formula; space group; method; remark; mixing enthalpy with respect to Fm-3m Sr2AlTaO6 and Fm-3m Ca2AlTaO6 [meV per atom]
SrCaAlTaO6; #216; DFT (r2SCAN); doubtful: the cell and its end members may not have kept one structure; 3.243